{"formula": "W₃GeSi₅", "sg": "Fmm2, #42", "case": "at 12 GPa", "xc": "r2SCAN", "maximum distance from Si to its first-shell neighbors [Å]": 2.618, "relative volume change [%]": -4.687}